First-principles data

With DFT (r2SCAN), we obtain for the (10$\bar{1}$0) surface plane of Nb$_2$PtAl$_3$ (P6$_3$/mmc) (4.5 Å slab) a surface energy per unit area of 2.16 J/m^2. Calculations on BeHg3TeS3 (Amm2) with DFT (r2SCAN) (remark: doubtful) yield an enthalpy of formation of -0.33 eV per atom. Calculations on the (11$\bar{2}$0) surface plane of LiMgH$_3$ (R$\bar{3}$) (5.0 Å slab) with WC yield an EA of 2.14 eV. With optB86b-vdW, we obtain for ordered In$_{0.875}$Ga$_{0.125}$As (P2) a theoretical HOMO-LUMO energy gap ΔE$_{HL}$ of 0.000 eV. With DFT (r2SCAN), we obtain for the (010) monoclinic CdCu2GeSSe3 surface (Cm) (16.0-Å-thick slab) a theoretical energy gap of 0.76 eV. Calculations on the (001) surface plane of MoAl$_4$ (I4/m) (10.5 Å slab) with DFT (r2SCAN) yield a work function of 4.47 eV. Calculations on La$_2$Pd$_4$P$_3$ (I$\bar{4}$m2) with DFT (PBEsol) yield an average volume per atom of 18.3 Å³ per atom. Calculations on the (110) surface plane of cubic Rb$_3$Bi (6.3 Å slab) with MS-PBEl (remark: doubtful: the gap is so narrow that the bands may be crossed or inverted) yield a theoretical energy gap of 0.14 eV. Calculations on a Fe-for-Ni substitution (Fe$_{Ni}$) in GdNi$_2$O$_4$ (I4$_1$/a) (1 out of 8) with HISS yield a net μ$_{spin}$ per cell of 34 μ_B and a maximum site-projected spin moment of 6.942 μ_B. With DFT (PBEsol), we obtain for MnFe$_2$Ni (P3m1) an aggregate compressional wave velocity V$_P$ of 6.941 km/s, a transverse elastic wave velocity in the polycrystal of 3.915 km/s and an elastic Debye temperature θ$_D$ of 599.0 K. Calculations on the (110) surface of Zr3Mn2Zn (P4/mmm) (6.8 Å film) with WC yield a D(E) averaged from about 0.2 eV below to about 0.2 eV above E$_F$ of 1.083 states/eV per atom, a spin polarization ratio near the Fermi energy of -39.76 % and a maximum site-projected spin moment of 2.213 μ_B. Calculations on La2Au4GaSi3 (P-4m2) with WC yield a D(E) averaged from about 0.4 eV below to about 0.4 eV above E$_F$ of 0.363 states/eV per atom. Calculations on YHfN$_2$ (R$\bar{3}$m) with DFT (r2SCAN) yield an enthalpy of formation of -1.99 eV per atom. Calculations on the (11-20) surface of Ti2Cr2C3N (R-3m) (5.9 Å film) with hybrid DFT (HSE06) yield a work function of 4.00 eV. With MACE-MPA-0 (machine-learned potential), we obtain for the neutral Ti vacancy (V$_{Ti}$) in Lu$_2$TiO$_5$ (C2/c) (32-atom supercell, elemental reference states) (remark: doubtful: the cell's symmetry or starting geometry may have kept it from a lower structure) an E$_f$ of 12.86 eV. Calculations on the (001) surface plane of Pb$_2$CdS$_3$ (Immm) (6.1 Å slab) with DFT (PBEsol) yield a work function of 4.33 eV. Calculations on Ca$_3$Cu$_4$Ga$_4$ (I$\bar{4}$3m) with DFT (PBEsol) yield a D(E) averaged from about 0.4 eV below to about 0.4 eV above E$_F$ of 0.451 states/eV per atom, an arithmetic mean of the Voigt and Reuss shear moduli of 30.28 GPa, a Young's modulus (Voigt–Reuss–Hill average) of 79.84 GPa, a C$_{11}$ of 107.4 GPa, a C$_{12}$ of 56.11 GPa and a C$_{44}$ of 33.85 GPa. Calculations on the (010) surface plane of ordered Cs$_{0.4}$Li$_{0.6}$At (C2/m) (7.2 Å slab) with hybrid DFT (HSE06) yield a mean nearest-neighbor separation of 3.014 angstrom, an extent of the slab's atomic coordinates along the surface normal of 5.365 angstrom and a separation of the closest pair of atoms of 2.702 angstrom. Calculations on a two-dimensional (2D) nanosheet of Sn$_3$S$_2$Se$_4$ (C2/m) (2-layer stack) with rev-vdW-DF2 yield an EA of 5.53 eV. With DFT-LDA, we obtain for neutral interstitial Ca (Ca$_{i}$) in CaAu$_6$Ge$_2$ (P4/mmm) (36-atom supercell, elemental reference states) (remark: doubtful: it includes the strain energy of another functional's geometry) an E$_f$ of -0.83 eV. With rev-vdW-DF2, we obtain for CaRh$_2$GeP (I4mm) a D(E) averaged from about 0.4 eV below to about 0.4 eV above E$_F$ of 0.503 states/eV per atom. With hybrid DFT (HSE06), we obtain for a Mg-for-Ag substitution (Mg$_{Ag}$) (4-fold site) in Ag$_6$GeSO$_8$ (I4$_1$/amd) (1 out of 12) (remark: doubtful) a theoretical largest gap near E$_F$ of 0.677 eV. Calculations on a P-for-In substitution (P$_{In}$) in 3R-AgInO$_2$ (1 out of 7) with DFT (r2SCAN) yield a substitutional energy of 1.62 eV. With DFT (r2SCAN), we obtain for the (010) surface plane of AgCu$_5$ (Amm2) (6.6 Å slab) a theoretical energy gap of 0.00 eV.